Calculations on interstitial O near the a-HfO2/a-SiO2 interface (1.3 Å past interface 1 into the amorphous HfO2, for q = +1 bound to 3 Hf, for q = -2 bound to 1 Hf + 1 Si) with hybrid DFT (HSE06) (remark: one site in one model; includes a wider rearrangement of the stack; the defect moves or rebonds away from this site; not converged with the cell's size; its depth differs with its charge; this method missed its lab check) yield a transition level above valence band of amorphous HfO2 (0/-2) of 1.56 eV, a transition level below conduction band of amorphous HfO2 (0/-2) of 3.99 eV, a transition level above valence band of amorphous SiO2 (0/-2) of 2.37 eV and a transition level below conduction band of amorphous SiO2 (0/-2) of 5.10 eV. With TASK, we obtain for H-decorated O vacancy near the interface of amorphous HfO2 on amorphous Al2O3 (distance from interface 1 into the amorphous Al2O3: 5.0 Å) (remark: one site in one model; the same calculation in HSE06 missed its lab check) a transition level above valence band of amorphous HfO2 (+1/-1) of 4.32 eV.